| formula | system | functional | remark | vacuum level offset between the modified and unmodified surfaces (modified minus unmodified), referenced to the bulk-like region of the slab [eV] |
|---|---|---|---|---|
| rearranged bare monoclinic HfO₂(001) after replacement of 2.8 O/nm² with 2 F each | 1.05 nm² surface cell | RPBE//r2SCAN+rVV10 | - | -0.02 |
| initially bare wurtzite ZnO(10-10), after adsorbing 11.9 H per nm² | 1.34 nm² cell | RPBE//r2SCAN+rVV10 | - | 0.75 |
| initially bare α-quartz SiO2(0001), closed by siloxane bridges, after replacing 1.4 O per nm² by 2 Cl each | 1.44 nm² cell | rev-vdW-DF2//r2SCAN+rVV10 | a rebuilt layer, which a real surface needn't reach | 0.03 |
| Si₀.₅Ge₀.₅(100)-(2×1), with one H on each dimer atom, after adsorbing 0.8 HCl per nm² | 1.23 nm² surface cell | RPBE//r2SCAN+rVV10 | a rebuilt layer, which a real surface needn't reach; one random arrangement of the alloy; r2SCAN+rVV10 missed its lab check on level shifts | 0.18 |
| HCl-exposed β-Si₃N₄(0001) with 6.0 NH₂/nm² and 6.0 NH/nm², after 4.0 HCl/nm² had adsorbed | 1.50 nm² surface cell | HSE06//r2SCAN+rVV10 | - | 2.00 |
| initially bare amorphous Al2O3, after adsorbing 0.9 HF per nm² | 1.11 nm² cell | rev-vdW-DF2//r2SCAN+rVV10 | a rebuilt layer, which a real surface needn't reach; one patch of a glass that a learned potential made | 0.22 |
| initially bare AlN(101̄0), after replacing 3.2 N per nm² by 3 F each | 0.93 nm² surface cell | RPBE//r2SCAN+rVV10 | - | 3.47 |
| m-ZrO₂(1̄11), initially bare, θ(HF) = 1.5 nm⁻² | 1.33 nm² surface cell | RPBE//r2SCAN+rVV10 | - | -0.19 |